DFT results

formula	symmetry	case	method	result	experiment
PbHfO3	I4/mcm	-	HSE06	ρ 10.47 g/cm³; mean NN distance 2.188 angstrom; cell parameter a 5.764 angstrom; unit cell dimension c 8.284 angstrom; average of the 8 shortest interatomic distances from the Pb site 2.766 angstrom	-
tetragonal NaBe4As3	P4/mmm	-	PBEsol	ρ 3.663 g/cm³; mean NN distance 2.389 angstrom; cell parameter a 3.703 angstrom; unit cell dimension c 9.384 angstrom; average of the 20 shortest interatomic distances from the Na site 3.532 angstrom	-
vacancy-ordered double perovskite rubidium hexachloroplatinate	-	+0.5% biaxial strain in the (001) plane	r2SCAN	ρ 3.838 g/cm³; mean NN distance 2.602 angstrom; shortest bond length from Pt to its first coordination sphere 2.335 angstrom; d_max from Pt to its first coordination shell 2.336 angstrom; (001) out-of-plane strain -0.442 %	unstrained Rb2PtCl6 (Fm-3m): density = 3.94 g/cm³ (290.65 K)
rhombohedral Hf2Cr3Fe	R-3m	-	r2SCAN	ρ 10.94 g/cm³; mean NN distance 2.599 angstrom; cell parameter a 4.888 angstrom; unit cell dimension c 12.52 angstrom; average of the 6 shortest interatomic distances from the Cr site 2.469 angstrom	-
monoclinic In2SnGeSe4	P2/m	-	r2SCAN	ρ 6.127 g/cm³; mean NN distance 2.884 angstrom; cell parameter a 7.152 angstrom; b-axis lattice constant 4.132 angstrom; unit cell dimension c 7.154 angstrom; conventional-cell β 109.2 degrees	-
Al4NAs3	Amm2	-	r2SCAN	ρ 3.757 g/cm³; mean NN distance 2.188 angstrom; cell parameter a 3.782 angstrom; b-axis lattice constant 7.602 angstrom; unit cell dimension c 10.66 angstrom; average of the 4 shortest interatomic distances from the N site 2.075 angstrom	-
Sc6PtS2	P-62m	-	r2SCAN	ρ 5.124 g/cm³; mean NN distance 2.758 angstrom; cell parameter a 7.331 angstrom; unit cell dimension c 3.682 angstrom; average of the 9 shortest interatomic distances from the S site 2.842 angstrom	-
triclinic ScAgSn2Se4	P1	-	r2SCAN	ρ 5.905 g/cm³; mean NN distance 2.796 angstrom; cell parameter a 8.122 angstrom; b-axis lattice constant 8.322 angstrom; unit cell dimension c 10.87 angstrom	-
cubic AuRh7	Fm-3m	-2.4% uniaxial strain along [110]	r2SCAN	ρ 13.58 g/cm³; mean NN distance 2.651 angstrom; shortest bond length from Rh to its first coordination sphere 2.651 angstrom; d_max from Rh to its first coordination shell 2.723 angstrom; mean transverse normal strain 0.681 %	-
ZrFeRhTl	F-43m	-	r2SCAN	ρ 11.49 g/cm³; mean NN distance 2.773 angstrom; cell parameter a 6.403 angstrom; average of the 8 shortest interatomic distances from the Tl site 2.773 angstrom	-
orthorhombic W2Co2Ni3	Cmmm	-	r2SCAN	ρ 12.81 g/cm³; mean NN distance 2.435 angstrom; cell parameter a 3.871 angstrom; b-axis lattice constant 17.43 angstrom; unit cell dimension c 2.542 angstrom; average of the 12 shortest interatomic distances from the W site 2.622 angstrom	-
tetragonal VMnFeGa	P4_2/mmc	-	PBEsol	ρ 8.368 g/cm³; mean NN distance 2.462 angstrom	-
triclinic CuHg2GaSe3S	P1	-	r2SCAN	ρ 6.790 g/cm³; mean NN distance 2.413 angstrom	-
rhombohedral W2CoIrSi2	R-3m	-	r2SCAN	ρ 11.78 g/cm³; mean NN distance 2.447 angstrom; cell parameter a 4.122 angstrom; unit cell dimension c 19.40 angstrom; average of the 8 shortest interatomic distances from the Ir site 2.521 angstrom	-
cubic zinc polonide (ZnPo)	Fm-3m	-	r2SCAN	ρ 8.823 g/cm³; mean NN distance 2.956 angstrom; cell parameter a 5.911 angstrom; min. NN distance for Zn 2.956 angstrom	ZnPo (sphalerite, F-43m): density = 7.2 g/cm³
tetragonal mercury telluride (HgTe)	P4_2/mnm	-	r2SCAN	ρ 7.248 g/cm³; mean NN distance 2.812 angstrom; cell parameter a 8.038 angstrom; unit cell dimension c 4.655 angstrom; average of the 4 shortest interatomic distances from the Hg site 2.858 angstrom	HgTe (coloradoite, F-43m): density = 8.09 g/cm³ (calculated from X-ray cell)